- Pt (space group Fm3̄m, No. 225), substitutional Y on the Pt site at the 1/2⟨110⟩ 60° dislocation, Burgers vector b = 1/2⟨110⟩, ξ = ⟨110⟩, glide on (111), linear defect density of 1 per 8.3 Å: DFT (PBEsol) distance from Y to its nearest atom (in the bulk) 2.77 Å, Löwdin charge of Y (in the bulk) -0.25 e